First-principles data

Compound  Space group  Theory  Electrons per atom (filled shells, Zn 3d)  Band centre from the valence band top (filled shells, Zn 3d) [eV]  Electrons per atom (filled shells, Br 4p)  Band centre from the valence band top (filled shells, Br 4p) [eV]
monoclinic Br6 Sr1 Zn2  C2/c, #15  r²SCAN+rVV10  10  -5.50  5.7  -1.43